Simulation summary

compound  case  theory  softest optical mode frequency at q = 0 (negative if unstable) [cm-1]
Mo2GaC MAX phase  [1-100] axis strained uniaxially by -2%  HSE06 hybrid DFT  79.83